At the DFT-r2SCAN level, Al₅C₃N (P6₃/mmc) shows a Frohlich mass (hole) of 2.8 m_e and a Frohlich mass (electron) of 0.39 m_e.
At the DFT-r2SCAN level, tin(II) oxide (SnO) (Pmn2₁) shows a Frohlich mass (hole) of 1.1 m_e and a Frohlich mass (electron) of 0.39 m_e.
At the DFT-r2SCAN level, chalcopyrite silver selenogallate shows a Frohlich mass (hole) of 0.43 m_e and a Frohlich mass (electron) of 0.097 m_e.
At the DFT-r2SCAN level, PbTi₂O₅ (Pmmn) shows a Frohlich mass (hole) of 1.6 m_e and a Frohlich mass (electron) of 2.2 m_e.
At the DFT-r2SCAN level, calcium tantalum oxynitride (CaTaO₂N) (Pmc2₁) shows a Frohlich mass (hole) of 2.0 m_e and a Frohlich mass (electron) of 0.78 m_e.
At the DFT-r2SCAN level, Ca₂Ga₂SiO₆(OH)₂ (I-42m) shows a Frohlich mass (hole) of 16 m_e and a Frohlich mass (electron) of 0.47 m_e.
At the DFT-r2SCAN level, otavite (cadmium(II) carbonate) (R-3c) shows a Frohlich mass (hole) of 2.0 m_e and a Frohlich mass (electron) of 0.64 m_e.